Calculated properties

PBEsol predicts that CsLiTa₂O₆ in #225 has a Voigt–Reuss–Hill shear modulus of 121.6 GPa, a polycrystalline Young's modulus (Hill) of 303.6 GPa, a νH of 0.248, a longitudinal wave velocity of the polycrystalline aggregate of 6.900 km s⁻¹ and a polycrystalline shear wave velocity of 3.992 km s⁻¹.
PET-OMAD-S (machine-learned potential) gives Na2Pd3Se4 in Fddd a Voigt–Reuss–Hill shear modulus of 8.28 GPa, a polycrystalline Young's modulus (Hill) of 22.51 GPa, a νH of 0.359, a longitudinal wave velocity of the polycrystalline aggregate of 2.572 km s⁻¹, a polycrystalline shear wave velocity of 1.206 km s⁻¹ and a ΘD (elastic) of 144.1 K.
PET-MAD-S 1.6 (machine-learned potential) gives PtMgSe₂ in #12 a Voigt–Reuss–Hill shear modulus of 26.88 GPa, a polycrystalline Young's modulus (Hill) of 71.33 GPa, a νH of 0.327, a longitudinal wave velocity of the polycrystalline aggregate of 3.745 km s⁻¹, a polycrystalline shear wave velocity of 1.900 km s⁻¹ and a ΘD (elastic) of 229.7 K.
GFN1-xTB (tight binding) gives Al4As3Sb in Amm2 (on the lattice of Ga4As3Sb) a Voigt–Reuss–Hill shear modulus of 22.93 GPa, a polycrystalline Young's modulus (Hill) of 56.62 GPa, a νH of 0.235, a longitudinal wave velocity of the polycrystalline aggregate of 4.214 km s⁻¹, a polycrystalline shear wave velocity of 2.481 km s⁻¹ and a ΘD (elastic) of 278.8 K.
PET-OMat-S (machine-learned potential) gives Ti₃VO₆ in #6 (remark: doubtful: it relaxed to a cell whose proportions differ from the given one's by over 8%) a Voigt–Reuss–Hill shear modulus of 48.78 GPa and a polycrystalline Young's modulus (Hill) of 126.8 GPa.
PET-OMat-S (machine-learned potential) gives PtNiGeSi in #6 a Voigt–Reuss–Hill shear modulus of 45.53 GPa and a polycrystalline Young's modulus (Hill) of 123.0 GPa.
MACE-MPA-0 (machine-learned potential) predicts that Fe₂Co₃Pt in #65 has a Voigt–Reuss–Hill shear modulus of 50.56 GPa, a polycrystalline Young's modulus (Hill) of 140.2 GPa, a νH of 0.386, a longitudinal wave velocity of the polycrystalline aggregate of 5.025 km s⁻¹, a polycrystalline shear wave velocity of 2.165 km s⁻¹ and a ΘD (elastic) of 314.6 K.
PET-OMat-S (machine-learned potential) gives Sc₃InAlN₅ in #160 a Voigt–Reuss–Hill shear modulus of 114.1 GPa, a polycrystalline Young's modulus (Hill) of 286.4 GPa, an elastic stiffness constant C11 of 373.9 GPa, an elastic stiffness constant C12 of 124.3 GPa, an elastic stiffness constant C13 of 90.18 GPa and an elastic stiffness constant C33 of 397.8 GPa.